DFT results

compound; symmetry; system; method; remark; result
baddeleyite-type HfO2; -; complex formed by O-site C and O-site S, defect charge +1, O site with CN = 3, C1 point symmetry; PBEsol at r²SCAN's lattice; -; length of the defect's C-S bond 1.716 angstrom
SiBr* on tetragonal MoSi2(110) (Mo/Si termination); -; -; optB88-vdW//rev-vdW-DF2; "the same calculation in rev-vdW-DF2 missed its lab check; some starts fell apart, so it may be short-lived"; ΔE_form with SiH4, HBr and H2 gases as the energy reference -1.67 eV
the reaction SiBrN(CH3)2* → SiN(CH3)2* + Br* on Si-terminated TaSi2(10-12); -; -; harmonic transition-state theory on rev-vdW-DF2; this method missed its lab check on barriers; "log10 of the rate constant of the forward reaction in s⁻¹ at 200 °C 7.1; log10 of the rate constant of the forward reaction in s⁻¹ at 300 °C 8.2; log10 of the rate constant of the forward reaction in s⁻¹ at 400 °C 9.0; log10 of the reverse rate constant in s⁻¹ at 300 °C, per site at unit coverages 5.2"
the reaction cyclo[C(CCH)CCHCHCH]* + O* → cyclo[C(CCH)CCCHCH]* + OH* on Ir(211); -; -; RPBE//rev-vdW-DF2; the barrier may be too low, as DFT didn't follow the whole path; activation energy relative to the separately adsorbed reactants 2.11 eV
the gas-phase reaction AlH(CH3)F → Al(CH3)F + H; -; -; CCSD(T)//PBE0-D3(BJ); not checked against measurements; enthalpy of reaction at 298 K 356.6 kJ/mol
NiSi2; Fm-3m; Ni-site Cu; LAK + defect scattering theory; "not checked against measurements; the real crystal may never be dilute in its defects"; specific residual resistivity (dilute limit) 1.39 μΩ cm per at.%
gas-phase dissociation MoO2(Me-amd)2⁺ → MoO(Me-amd)2 + O⁺; -; Me-amd: N,N'-dimethylacetamidinato; ωB97M-V//ωB97X-D3(BJ); not checked against measurements; reaction energy for dissociation at 0 K 11.19 eV
subsurface interstitial H under the Pt(111) surface; -; 2.1 H atoms/nm², most stable site up to 2.15 Å deep; rev-vdW-DF2; this method missed its lab check on pure metals; "energy change per hydrogen atom absorbed from H2 gas (negative if energy is released) 0.35 eV; energy relative to adsorbed H 0.85 eV"
2H-MoTe2; -; Mo-site Re; r²SCAN+rVV10 with HSE06 band edges; such peaks were too low in GaN; emission peak energy for radiative hole capture in charge state 0 0.70 eV
wurtzite Al0.75Sc0.25N with 16.7% Y on the cation sublattice; -; (0001) film, +1% biaxial strain, one Al28Sc12Y8N48 SQS; r2SCAN meta-GGA; not checked against measurements; "static k value perpendicular to the c-axis at fixed strain 10.52; εzz (static, z ∥ c) at constant strain 15.14"
orthorhombic Sb2Se3; -; Sb-site C, Wyckoff position 4c, coordinated by 5 Se at an average distance of 2.84 Å; r²SCAN+rVV10; -; "N_unpaired (q = +1) 0.0; N_unpaired (q = 0) 1; N_unpaired (q = -1) 0.0; C site-projected magnetic moment inside the PAW augmentation sphere, defect charge 0 0.33 μB"
Ta2OsB2; P4/mnc; r2SCAN structure; r2SCAN meta-GGA; -; "ballistic-limit conductance per cross-sectional area, current crossing the (001) plane 0.430 ×10¹⁵ S/m²; ballistic-limit conductance per cross-sectional area, current crossing the (100) plane 0.415 ×10¹⁵ S/m²; ballistic-limit conductance per cross-sectional area, current crossing the (110) plane 0.407 ×10¹⁵ S/m²; ballistic-limit conductance per cross-sectional area, current crossing the (101) plane 0.430 ×10¹⁵ S/m²; ballistic-limit conductance per cross-sectional area, current crossing the (111) plane 0.427 ×10¹⁵ S/m²"
N substituting for O at the 180° domain wall on (010) in ferroelectric orthorhombic (Pca2_1) HfO2; -; same tetragonal distortion in both domains, no polar-layer offset, q = -1, defect at nonpolar parent coordinates (0.25, 0.75, 0.25), 3-coordinate O site, 53 Å² of DW per defect; r²SCAN on r²SCAN+rVV10 geometries; "not checked against measurements; the wall is held partway through a step, so it depends on the defects' spacing; uncorrected for its images' field, which can attract the wall"; binding energy of the defect to the domain wall, positive for attraction 0.110 eV
wurtzite GaN; -; complex formed by N-site F and N-site F, charge +2, C1 symmetry, local vibrational mode: the 2nd highest of 2, in a phonon gap; r2SCAN meta-GGA; its lab check passed, but had no case like this; harmonic frequency 352 1/cm
diamond-cubic Ge; -; Al at an interstitial site, using elemental reference phases for the atomic chemical potentials; HSE06 hybrid DFT; "an unsure finite-size correction; a lower state may be missing; not checked against measurements"; "ΔHf (EF = E_VBM + Eg/2) 3.01 eV; stable charge state q at midgap EF 1 e; defect formation energy at the valence band maximum (q = +1) 2.63 eV"
surface reaction SiBr3(ads) → SiBr2(ads) + Br(ads) on C49-TiSi2(021) with Si termination (lattice parameters a < c < b); -; -; RPBE//rev-vdW-DF2; not checked against measurements; ΔE of reaction with adsorbates at infinite separation -0.66 eV